First-principles data

Task: estimate the rev-vdW-DF2 result for the band of the Hf-Cl stretch of Cl bonded to Hf (one mode per cell) at the reacting site after the step HfCl4 → HfCl3* + Cl* on bare Ru(0001) surface (1.0 nm² cell) (remark: such values missed their lab check in r2SCAN+rVV10; the product may have lower forms).
Answer: harmonic wavenumber 361 cm-1

Task: estimate the r2SCAN+rVV10 result for w-Al0.75Sc0.25N:Gd with Gd at 8.33% of cation sites (stress-free, one quasi-random Al32Sc12Gd4N48 cell).
Answer: effective CN of Al 4.0, average bond distance of Al to its bonded neighbors 1.910 angstrom, effective CN of Gd 4.1, average bond distance of Gd to its bonded neighbors 2.232 angstrom, effective CN of Sc 4.0 and average bond distance of Sc to its bonded neighbors 2.086 angstrom